Simulation summary

compound, case, functional, remark, distance from Ir to its nearest atom [Å]
Ir-atom interstitial in amorphous SiCN:H film material with hydrogen concentration of 39 at.%, "q = +3, average of the lowest-energy sites of the cells", DFT-r2SCAN, this method missed its lab check; the glass is a bond-switching model, 1.57